Simulation summary

Within r2SCAN, trigonal ZnTi₆N₄ (space group P3̄m1, no. 164) (remark: the magnetic order is undecided) is found to have a maximum local moment m_max of 0.15 Bohr magnetons, a magnetic polarization J of 0.05 T and a magnitude of the spin polarisation P at the Fermi energy of 1 %.

trigonal Bi₄InSe₇ (space group P3m1, no. 156) was studied in r2SCAN+rVV10, where its volume equals 29.2 Å^3/atom.